Calculated properties

crystal  space group  case  functional  remark  calculated band gap [eV]
Hf2Te3SCl4  Cm, No. 8  -  LDA  -  0.5
Mg6Ga2N (magnesium gallium nitride)  Fm-3m, No. 225  (111) surface, film 9.9 angstroms in thickness  PBEsol  -  0.0
Sc5SiS4  I4/m, No. 87  -  LDA  -  0.0
Mg-Zr compound MgZr2  -  thin (10-11)-oriented layer, ~14 Å thick, outermost Mg replaced by Cd  TM  -  0.0
V2WSi2  P4/mbm  (100) surface, 16.1 Å film  HSE06  -  0.0
SrHOCl(11-20)  P63mc, No. 186  film 4.1 angstroms in thickness  r2SCAN+D4  -  5.0
Ca-Cu-In compound CaCu2In  Pmma, No. 51  (001) surface, film 14.3 angstroms in thickness  HISS  -  0.0
Mg-Y-Ga compound MgY2Ga2  P4/mbm, No. 127  (100) surface, film 3.7 angstroms in thickness  HISS+SOC  -  0.0
ZrTe2 (zirconium telluride)  C2/m, No. 12  (100) surface, film 9.5 angstroms in thickness  HISS  -  0.0
Co-Pt-Ni compound Co3PtNi2  -  thin (100)-oriented layer, approximately 11 Å thick, indexed in the ordered unit cell, with Fe on the outermost Ni sites  HSE06  -  0.0
Rb4KI5 (rubidium potassium iodide)  I4/mmm, No. 139  -  HSE06  -  4.8
GdScO3 (gadolinium scandium oxide)  Pnma, No. 62  -  HSE06  -  6.1
CaTl2Br4  C2/m  (100) surface, 12.2 Å film  HSE06  -  4.3
HfZr5N6 (hafnium zirconium nitride)  P-62m, No. 189  -  PBEsol  -  0.0
RbKSe5  Cm  (010) surface, 16.8 Å film  r2SCAN+D3(BJ)  -  1.1
Cu2CrS4 (copper chromium sulfide)  P-42m, No. 111  nanosheet, 2L  HSE06  doubtful: the run may have ended in a false, metastable or unconverged electronic or spin state  1.2
ScCuSnSe2Te(110)  Cmcm, No. 63  film 11.3 angstroms in thickness  HSE06  -  1.3
KB2BiO6  P-1, No. 2  -  r2SCAN  -  2.1
RuAsSe(001)  P21/c, No. 14  film 8.5 angstroms in thickness  MVS  doubtful: a missing or small moment may come from starting with too little spin, or none  0.0
In4GaP4As(100)  I-4m2, No. 119  film 6.2 angstroms in thickness  r2SCAN  -  0.5
Ca-La-Ir-Zn compound CaLaIrZn  C2, No. 5  -  PBEsol  -  0.0
Fr4RbBr5 (francium rubidium bromide)  Immm, No. 71  -  sX-LDA  -  4.4
Zr-W compound Zr5W  P-1, No. 2  -  HSE06  -  0.0
Co-Pt compound Co2Pt7  Fmmm, No. 69  -  r2SCAN-L  -  0.0
In5Ga3NAs7  R3, No. 146  -  r2SCAN  -  0.0
AuCoS2 (gold cobalt sulfide)  P2/c, No. 13  -  HSEsol  -  0.7
Sc-Zr compound ScZr8  P6/mmm, No. 191  (10-10) surface, film 14.9 angstroms in thickness  HSE06  -  0.0
MnPt5P  P4/mmm  -  HISS  -  0.0
MgCuAs (magnesium copper arsenide)  P63mc, No. 186  (10-10) surface, film 10.6 angstroms in thickness  HSEsol  doubtful: so small a gap may close between the k-points  0.1
Rh-Ni-Al compound Rh2NiAl4  R-3m, No. 166  (0001) surface, film 6.7 angstroms in thickness  HSE06  -  0.0
Ti-Au compound TiAu9  C2/m, No. 12  (010) surface, film 4.0 angstroms in thickness  HSEsol  -  0.0
MgTaGe  -  (001) film, about 14 Å thick (on the ordered crystal's own axes), with In for the outermost Mg  HSE06  -  0.0